{"compound": "Ta2NbSi6", "space_group": "C222", "system": "(001) surface, 13.2 Å film", "method": "GGA-PBE", "density of states within about 0.2 eV of the Fermi level [states/eV per atom]": 0.678}
{"compound": "In₂AlSb₃", "space_group": "I-4m2", "method": "TPSS", "computed gap between filled and empty levels [eV]": 0.106}
{"compound": "RbK₃Hg₂O₄", "space_group": "Amm2", "method": "GGA-PBEsol", "hole mass (harmonic mean over directions) [m_e]": 2.393, "energy of mixing from K2HgO2 and Rb2HgO2 in the I4/mmm structure [meV/atom]": 6.009}
{"compound": "CuGaSeTe", "space_group": "Cc", "method": "GGA-PBE", "remark": "doubtful: the gap is so narrow that the bands may be inverted", "hole mass (harmonic mean over directions) [m_e]": 0.081}
{"compound": "SnGe₂SeTe₂(11-20)", "space_group": "P3m1", "system": "8.4 Å film", "method": "GGA-PBE", "electron affinity [eV]": 4.1}
{"compound": "Si₅C₂Ge₃(100)", "space_group": "I-4m2", "system": "5.4 Å film", "method": "DFT-LDA", "density of states within about 0.2 eV of the Fermi level [states/eV per atom]": 0.409}
{"compound": "ScAl₂N₃", "space_group": "P-3m1", "system": "C replacing N (next to 1 Al and 4 Sc), 1 in 18", "method": "GGA-PBE", "lattice constant a [Å]": 3.516, "lattice constant c [Å]": 12.70, "mean distance from the doped site to its 5 nearest neighbours [Å]": 2.140, "change in volume per atom [%]": 0.747}
{"compound": "WVO₄(010)", "space_group": "Cmmm", "system": "10.1 Å film", "method": "GGA-PBE", "work function [eV]": 5.3}